Q: What does PBEsol on HSE06 geometries give for a substitutional Tc atom (Tc_{Si}) in silicon (Si) (charge 0, spin 1/2, about D2d symmetry) (remark: another electronic state than HSE06's; not a gapped ground state in this method)?
A: The net spin on all the Si atoms is 0.98 electrons and the net spin on all the Tc atoms is 0.02 electrons.